{"formula": "Ti4Mn3Fe5", "sg": "P-6m2, no. 187", "xc": "DFT-r2SCAN", "net spin moment [μ_B/atom]": 0.88}
{"formula": "B4C", "sg": "P21/m", "xc": "r²SCAN+rVV10", "net spin moment [μ_B/atom]": 0.00}